NiCl adsorbed on Si-terminated NiSi2(111) precovered with 6.1 I per nm², 1.15 nm² cell by rev-vdW-DF2 (remark: an adsorbed state may be short-lived) -> Bader charge on the adsorbate (net) -0.58 e, adsorbate-induced work function change -0.10 eV, ω_max of the adsorbate (harmonic) 279 cm-1
HNMe2 adsorbed on GaN(10-10), with one F on each top Ga and one H on each top N, coverage 1.01 per nm², intact by r2SCAN+rVV10 -> Bader charge on the adsorbate (net, positive for electron loss) 0.12 e, VL shift upon adsorption -0.79 eV
SiCl4* on acac-precovered CoSi(100) (mixed Co–Si termination, 2.6 acac ligands/nm²), 1.56 nm² cell, acac: acetylacetonate by rev-vdW-DF2 -> Bader charge on the adsorbate (net) 0.00 e, adsorbate-induced work function change 0.12 eV, ω_max of the adsorbate (harmonic) 601 cm-1
SiH3SiHSiH3 adsorbed on Si-terminated CoSi2(111) precovered with 2.7 Me-amd per nm², 1.49 nm² cell, Me-amd: N,N'-dimethylacetamidinate by rev-vdW-DF2 (remark: the layer has a lower arrangement that the search missed) -> Bader charge on the adsorbate (net) -0.26 e, adsorbate-induced work function change 0.61 eV, ω_max of the adsorbate (harmonic) 2147 cm-1
Rh(CH2CHCH2)3 on Rh(111) with 5.1 preadsorbed H atoms per nm², slab cell with a surface area of 1.57 nm² by rev-vdW-DF2 -> Bader charge on the adsorbate (net) 0.16 e, adsorbate-induced work function change -1.14 eV
atomic Si adsorbed on Si-terminated NbSi2(10-12) precovered with 13.7 Si per nm², 1.53 nm² cell by rev-vdW-DF2 (remark: the surface itself rearranges; the layer has a lower arrangement that the search missed) -> Bader charge on the adsorbate (net) 0.22 e, adsorbate-induced work function change 0.03 eV, ω_max of the adsorbate (harmonic) 263 cm-1
adsorbed CH2CHCH(CH2)O on Ir(100) by rev-vdW-DF2 -> Bader charge on the adsorbate (net) -0.56 e, ΔΦ upon adsorption (1 adsorbate per 1.19 nm²) -0.76 eV, ω_max of the adsorbate (harmonic) 3113 cm-1
Mo(CH2CHCHCH2)3 adsorbed on Mo(110) with a precoverage of 9.1 CO nm⁻², slab cell with a surface area of 1.75 nm² by rev-vdW-DF2 (remark: the program warned about an electronic state; includes a transfer of charge that depends on the cell, and is probably overstated) -> Bader charge on the adsorbate (net) 0.67 e, adsorbate-induced work function change -1.77 eV, ω_max of the adsorbate (harmonic) 3166 cm-1
acetylacetone (enol) adsorbed on TiN(111), with a full layer of F in the places of the next N, coverage 1.08 per nm², intact by r2SCAN+rVV10 (remark: an idealized termination) -> Bader charge on the adsorbate (net, positive for electron loss) 0.03 e, work function shift upon adsorption -0.31 eV
Ru(cod)(CO)3 adsorbed on Ru(0001) precovered with 10.1 H per nm², 1.59 nm² cell, cod: 1,5-cyclooctadiene by rev-vdW-DF2 (remark: a bond is so stretched that an adsorbate may be little more than its pieces; a ligand is bound by another atom than usual; the search may have missed a lower arrangement of the layer) -> Bader charge on the adsorbate (net) -1.07 e, adsorbate-induced work function change -0.84 eV, ω_max of the adsorbate (harmonic) 3072 cm-1
CO2 adsorbed on Ru/Si-terminated CsCl-type RuSi(110) precovered with 6.2 CO per nm², slab cell with a surface area of 0.97 nm² by rev-vdW-DF2 -> Bader charge on the adsorbate (net) -0.01 e, adsorbate-induced work function change -0.02 eV, ω_max of the adsorbate (harmonic) 2347 cm-1
Ni(EtCp)2 adsorbed on Al/Ni-terminated NiAl(110) precovered with 2.4 (EtCp) per nm², 1.64 nm² cell by rev-vdW-DF2 (remark: the search may have missed a lower arrangement of the layer) -> Bader charge on the adsorbate (net) 0.03 e, adsorbate-induced work function change -0.21 eV, ω_max of the adsorbate (harmonic) 3154 cm-1
AlCl3 adsorbed on Al-terminated γ-TiAl(110) precovered with 6.6 I per nm², 1.37 nm² cell by rev-vdW-DF2 (remark: the surface itself rearranges; may include a further rebuilding of the surface) -> Bader charge on the adsorbate (net) -0.08 e, adsorbate-induced work function change 0.78 eV, ω_max of the adsorbate (harmonic) 554 cm-1
HNMe2 adsorbed on Ge(111), with one Cl on each top Ge atom, undissociated, 0.80 molecules/nm² by r2SCAN+rVV10 (remark: the gap nearly closes, so it's sensitive to the cell and method) -> Bader charge on the adsorbate (net, positive for electron loss) 0.00 e, VL shift upon adsorption 0.16 eV
ScBr3 adsorbed on Al/Sc-terminated Al3Sc(111) precovered with 3.4 CH3CH(CH2)CH3 per nm², 1.16 nm² cell by rev-vdW-DF2 (remark: the layer rearranges into a higher form than its reference, and a lower one may exist) -> Bader charge on the adsorbate (net) -0.41 e, adsorbate-induced work function change 0.66 eV, ω_max of the adsorbate (harmonic) 312 cm-1
Ti(CH3)2Cp2 adsorbed on Si-terminated C54-TiSi2(111) precovered with 2.8 (Cp) per nm², slab cell with a surface area of 1.82 nm² by rev-vdW-DF2 -> Bader charge on the adsorbate (net) -0.05 e, adsorbate-induced work function change -0.26 eV, ω_max of the adsorbate (harmonic) 3160 cm-1
Mo* on Si-terminated Mo3Si(110) with O preadsorbed at a coverage of 14.8 nm⁻², slab cell with a surface area of 1.35 nm² by rev-vdW-DF2 (remark: the surface itself rearranges; the layer rearranges into a lower form than its reference; the layer has a lower arrangement that the search missed) -> Bader charge on the adsorbate (net) 1.58 e, adsorbate-induced work function change -0.15 eV, ω_max of the adsorbate (harmonic) 338 cm-1
Ta(CH3)2(NH)Cl adsorbed on N-terminated ε-TaN(10-11) by rev-vdW-DF2 (remark: some starts fell apart, so it may be short-lived) -> Bader charge on the adsorbate (net) -0.74 e, ΔΦ upon adsorption (1 adsorbate per 1.12 nm²) 0.49 eV, ω_max of the adsorbate (harmonic) 3334 cm-1
GaMe3 adsorbed on GaAs(100)-(2×2), ending in As-S pairs, undissociated, 0.78 molecules/nm² by r2SCAN+rVV10 (remark: at best metastable, as a reacted form is lower in r2SCAN+rVV10) -> Bader charge on the adsorbate (net, positive for electron loss) -0.09 e, VL shift upon adsorption 0.07 eV
SiHMe3 adsorbed on aminated monoclinic HfO2(001), with 3.8 bridging NH2 and 3.8 bridging OH per nm², undissociated, 0.95 molecules/nm² by r2SCAN+rVV10 (remark: the surface is metastable, as it has a lower form) -> Bader charge on the adsorbate (net, positive for electron loss) 0.03 e, VL shift upon adsorption -0.39 eV
Zr(NEtMe)4 adsorbed on bare hexagonal La2O3(0001), undissociated, 0.83 molecules/nm² by r2SCAN+rVV10 -> Bader charge on the adsorbate (net, positive for electron loss) -0.09 e, VL shift upon adsorption -0.18 eV
SiMe3Cl adsorbed on fluorinated monoclinic ZrO2(001), with 7.5 bridging F per nm², undissociated, 0.93 molecules/nm² by r2SCAN+rVV10 (remark: at best metastable, as a reacted form is lower in r2SCAN+rVV10) -> Bader charge on the adsorbate (net, positive for electron loss) 0.07 e, VL shift upon adsorption -1.00 eV
adsorbed RuCl4 on the aluminum-terminated (100) surface of RuAl already bearing 6.5 CH3 per square nanometer, slab cell with a surface area of 1.07 nm² by rev-vdW-DF2 (remark: the layer rearranges into a higher form than its reference, and a lower one may exist) -> Bader charge on the adsorbate (net) -2.29 e, adsorbate-induced work function change 0.65 eV, ω_max of the adsorbate (harmonic) 362 cm-1
WCl5 adsorbate on Si(111) with a complete Si–Cl termination layer, undissociated, 0.87 molecules/nm² by r2SCAN+rVV10 -> Bader charge on the adsorbate (net, positive for electron loss) 0.00 e, VL shift upon adsorption 0.12 eV, absolute Hirshfeld spin moment of the adsorbate 0.98 Bohr magnetons